According to r²SCAN+D3(BJ), a sheet of In2SeS (space group P63mc) (2 layers) has a mean electron mass of 0.21 electron masses.